Calculated properties

crystal	symmetry	system	functional	result
CuAl2	I4/mcm	Ti-N pair (Ti on Al's site and interstitial N), θ phase structure, 96-site supercell, 4.54 Å apart, sharing no host neighbours, N beside 4 Al	DFT-r2SCAN	change in relaxation volume upon pair formation 0.0 Å^3; largest shift in position of any host atom 0.17 Å; QTAIM atomic charge q(Ti) 1.14 e; shortest Ti-Cu interatomic distance 2.63 Å; Ti off-site displacement 0.17 Å; QTAIM atomic charge q(N) -2.41 e
Ni1 Si1	Pnma, orthorhombic	As_Si–F_Si pair (with F off-center), MnP type structure, 96-site supercell, 3.22 Å apart, on lattice sites 3.80 Å apart, sharing 2 host neighbours, F beside 3 Ni	DFT-r2SCAN	change in relaxation volume upon pair formation 0.1 Å^3; largest shift in position of any host atom 0.20 Å; QTAIM atomic charge q(As) -0.15 e; shortest As-Ni interatomic distance 2.33 Å; As off-site displacement 0.05 Å; QTAIM atomic charge q(F) -0.74 e
Co	Fm-3m, cubic	pair of substitutional copper (replacing cobalt) and interstitial oxygen atoms, 108-site supercell, 3.05 Å apart, sharing 3 host neighbours, O beside 6 Co	DFT-r2SCAN	change in relaxation volume upon pair formation 0.0 Å^3; largest shift in position of any host atom 0.18 Å; QTAIM atomic charge q(Cu) -0.15 e; shortest Cu-Co interatomic distance 2.49 Å; Cu off-site displacement 0.02 Å; QTAIM atomic charge q(O) -1.17 e
Mo	Im-3m, cubic	interstitial-substitutional O-P pair (P on the Mo site), 108-site supercell, 2.81 Å apart, sharing no host neighbours, O beside 5 Mo	DFT-r2SCAN	change in relaxation volume upon pair formation 1.7 Å^3; largest shift in position of any host atom 0.35 Å; QTAIM atomic charge q(O) -1.24 e; shortest O-Mo interatomic distance 1.95 Å; QTAIM atomic charge q(P) -0.96 e; shortest P-Mo interatomic distance 2.49 Å
Ru	P63/mmc	Al-Cl pair (Al on Ru's site and Cl off-centre on a vacant Ru site), 96-site supercell, 2.88 Å apart, on lattice sites 2.71 Å apart, sharing 1 host neighbour, Cl beside 3 Ru	DFT-r2SCAN	change in relaxation volume upon pair formation 0.2 Å^3; largest shift in position of any host atom 0.09 Å; QTAIM atomic charge q(Al) 1.93 e; shortest Al-Ru interatomic distance 2.61 Å; Al off-site displacement 0.08 Å; QTAIM atomic charge q(Cl) -0.50 e
Rh	Fm-3m, cubic	pair of substitutional titanium (replacing rhodium) and interstitial oxygen atoms, 108-site supercell, 4.18 Å apart, sharing 1 host neighbour, O beside 4 Rh	DFT-r2SCAN	change in relaxation volume upon pair formation -0.3 Å^3; largest shift in position of any host atom 0.28 Å; QTAIM atomic charge q(Ti) 1.53 e; shortest Ti-Rh interatomic distance 2.53 Å; Ti off-site displacement 0.05 Å; QTAIM atomic charge q(O) -0.85 e
Cu	Fm-3m	Zr-Cl pair (Zr on Cu's site and Cl on Cu's site), 108-site supercell, 4.00 Å apart, on lattice sites 3.57 Å apart, sharing no host neighbours	DFT-r2SCAN	change in relaxation volume upon pair formation 1.2 Å^3; largest shift in position of any host atom 0.13 Å; QTAIM atomic charge q(Zr) 1.49 e; shortest Zr-Cu interatomic distance 2.62 Å; Zr off-site displacement 0.05 Å; QTAIM atomic charge q(Cl) -0.60 e